Calculated properties

DFT (PBEsol) run on Mn2CoCu3Ni2 [Fmmm] finished: mean Cu–neighbor distance (12 nearest neighbors) = 2.513 angstrom
DFT (r2SCAN) run on Mo2Pd10Cu3Ag intermetallic [Amm2, #38] finished: mean Cu–neighbor distance (12 nearest neighbors) = 2.724 angstrom
DFT (r2SCAN) run on Ni4Au2Cu3 intermetallic [C2/m, #12] finished: mean Cu–neighbor distance (12 nearest neighbors) = 2.593 angstrom